- Y3Al [P63/mmc]: GGA-PBEsol resistivity of a square wire of width 8 nm at 300 K 111.4 uOhm cm